the gas-phase dissociative ionization e⁻ + SiMe2(OSiH3) → SiMe(OSiH3)⁺ + CH3 + 2 e⁻ by r2SCAN-D4//ωB97X-D3(BJ) (remark: not checked against measurements) -> E_th (thermochemical, 0 K) 10.09 eV
ZrBi in Cmcm, r2SCAN structure, axes a < b < c by LAK + Boltzmann transport with a constant mean free path (remark: the same calculation in r2SCAN missed its lab check) -> apparent carrier concentration from the magnitude of the mean Hall coefficient at 295 K 1.27 ×10²² cm⁻³, Hall mobility per nm of mean free path at 295 K 1.61 cm²/Vs
hydroxylated (-111) surface of monoclinic ZrO2, with 4.5 bridging OH groups per nm², reaction MoCl5 → MoCl4* + Cl* at a full inhibitor layer of bis(dimethylamino)dimethylsilane (bound by SiMe2(NMe2)2 + H* → SiC4H12N* + C2H7N; 2.3 per nm²), 1.33 nm² cell, gas at 10 Pa by transition-state theory on r2SCAN+rVV10 (remark: not checked against measurements; from a constrained structure, not a true saddle; the final products' energy is unknown; the reference layer relaxed to a lower form; with estimated vibrations) -> log10(net TOF / s⁻¹) at 250 °C, without competing reactions -32.7, log10(net TOF / s⁻¹) at 400 °C, without competing reactions -25.5, log10(net TOF / s⁻¹) at 550 °C, without competing reactions -20.9
Mo vacancy in a stack of amorphous Al2O3 between Mo(110) electrodes, 4.4 Å inside the electrode from interface 1, at a site bonded to 14 Mo, 8.9×10¹³ per cm² by HSE06 (remark: one site in one model; only its sign was checked against measurements) -> electron barrier shift (positive for an increase in effective work function) 0.06 eV